Computed values

I-42d CuBS2(101) on Fm-3m SrSe(100) was studied in r2SCAN+rVV10 with HSE06 band edges, where its E_v(film) - E_v(substrate) equals 0.606 eV and its E_c(film) - E_c(substrate) equals 0.403 eV.

Within r2SCAN+rVV10 with HSE06 band edges, F-43m GaAs(110) on P2/c GdTaO4(001) (remark: 4f levels left out) is found to have an E_v(film) - E_v(substrate) of 3.87 eV and an E_c(film) - E_c(substrate) of -0.427 eV.

Within r2SCAN+rVV10 with HSE06 band edges, R-3m LaCuO2(01-12) on P4/nmm LaCuOS(102) is found to have an E_v(film) - E_v(substrate) of -1.27 eV and an E_c(film) - E_c(substrate) of -0.306 eV.

Within r2SCAN+rVV10 with HSE06 band edges, the P-4m2 InGaP2(112) [zincblende (110)]/I-42d CuGaSe2(110) heterointerface, lattice match 2 is found to have an E_v(film) - E_v(substrate) of -0.0562 eV and an E_c(film) - E_c(substrate) of 0.361 eV.